First-principles data

PBE+D3(BJ) gives BiSbSeTe2 (P21/m) (-2.4% uniaxial strain along [100]) a maximum first-shell bond length around tellurium of 3.064 angstrom and an average transverse strain of 0.802 %.